DFT results

Crystal & Space group & Functional & Electronic density of states near the Fermi level (within about 0.2 eV) [states/eV per atom] \\
\hline
AlBi2Se4 & R-3m & DFT-r2SCAN & 0.311 \\
Zr2MoGa2 & P4/mbm & DFT-r2SCAN & 0.565 \\